cubic scandium rhodium germanide Sc4Rh7Ge6 (#229), silicon at the germanium position, 1 out of 12 / HSE06 hybrid DFT / substitution energy -0.4 eV
rhombohedral Pt3Se4Te2 (#146), arsenic at the tellurium position (site 2 of 2), 1 out of 8 / optB88-vdW (remark: doubtful: it includes the strain energy of another functional's geometry) / substitution energy 0.1 eV
trigonal La-Ni-Al compound La3NiAl5 (#157), germanium at the aluminum position (9-fold site), 1 out of 15 / BEEF-vdW (remark: doubtful: it includes the strain energy of another functional's geometry) / substitution energy -0.9 eV
rhombohedral Ga3Al4P4As3 (#160), antimony at the phosphorus position (site 2 of 4), 1 out of 12 / HSE06 hybrid DFT (remark: doubtful: it includes the strain energy of another functional's geometry) / substitution energy 0.9 eV
SnSi11 (Pm), B substituting for Si (site 6 of 11), 1 in 22 / PET-MAD-S 1.6 (machine-learned potential) / substitution energy 0.8 eV
Pt9ZnSn2 (P4/mmm), Sb substituting for Sn, 1 in 8 / r2SCAN meta-GGA / substitution energy 0.6 eV
tetragonal Ta-Ru-Co compound Ta2Ru3Co3 (#99), platinum at the cobalt position (next to 4 Co, 4 Ru and 4 Ta), 1 out of 12 / MACE-MPA-0 (machine-learned potential) / substitution energy -1.0 eV
monoclinic ordered Ga1.5Al1.5NP2 (#6), lead at the gallium position (next to 3 N), 1 out of 6 / PBEsol+D3 (remark: doubtful: it includes the strain energy of another functional's geometry) / substitution energy 2.0 eV
trigonal SnPt2SSe5 (#156), phosphorus at the sulfur position, 1 out of 4 / HSE06+D3(BJ) (remark: doubtful: it includes the strain energy of another functional's geometry) / substitution energy 0.7 eV
tetragonal Sc-Ti-Ga compound Sc2TiGa9 (#123), silicon at the gallium position (site 4 of 4), 1 out of 18 / vdW-DF2 (remark: doubtful: it includes the strain energy of another functional's geometry) / substitution energy 0.6 eV
cubic Mg-In compound Mg7In (#225), lead at the indium position, 1 out of 8 / PET-OMat-S (machine-learned potential) / substitution energy 0.1 eV
orthorhombic Sc5Si2Sb (#69), lutetium at the scandium position (4-fold site), 1 out of 20 / optB88-vdW (remark: doubtful: it includes the strain energy of another functional's geometry) / substitution energy 0.3 eV
CdHg4Zn3S8 (P3m1), Al substituting for Zn (site 3 of 3), 1 in 9 / PET-OMAD-S (machine-learned potential) / substitution energy -0.5 eV
CdHgSSe (Pm), Zn substituting for Cd (site 1 of 2), 1 in 8 / HSE06 hybrid DFT / substitution energy -0.2 eV
trigonal dipalladium silicide (#157), tungsten at the silicon position (site 2 of 2), 1 out of 9 / r2SCAN meta-GGA / substitution energy 3.1 eV
trigonal La2H2Cl3I (#156), bromine at the chlorine position (site 2 of 3), 1 out of 12 / SevenNet-0+D3(BJ) (machine-learned potential) / substitution energy 0.4 eV
triclinic barium gold nitride Ba8AuN2 (#2), phosphorus at the nitrogen position, 1 out of 6 / HSE06 hybrid DFT (remark: doubtful: the cells may differ in a second way, such as a distortion that only some of them made, so their differences needn't come from the stated change) / substitution energy -0.9 eV
tetragonal ordered CsMg0.5Cd0.5P (#115), silver at the cadmium position, 1 out of 8 / DFT (PBEsol) / substitution energy 0.9 eV
Ca6Zn5Ga (C2/m), Mg substituting for Zn (site 2 of 3), 1 in 15 / PET-OMAD-S (machine-learned potential) / substitution energy 0.4 eV
trigonal tantalum disilicide (#153), molybdenum at the silicon position, 1 out of 18 / SevenNet-0 (machine-learned potential) / substitution energy 0.5 eV
rhombohedral ordered Hg0.25Zn0.75S0.625Se0.375 (#160), chlorine at the selenium position (site 1 of 3), 1 out of 9 / HSE06 hybrid DFT / substitution energy 1.2 eV
Zr6PdIn (Pm-3), Cd substituting for In, 1 in 4 / HSE06 hybrid DFT / substitution energy 0.8 eV
monoclinic ordered In0.5Ga0.5P0.75As0.25 (#8), aluminum at the indium position (next to 4 P), 1 out of 8 / SevenNet-l3i5 (machine-learned potential) / substitution energy -0.9 eV
hexagonal titanium (#191), zinc at a substitutional site (11-fold site), 1 out of 36 / r2SCAN meta-GGA / substitution energy 0.0 eV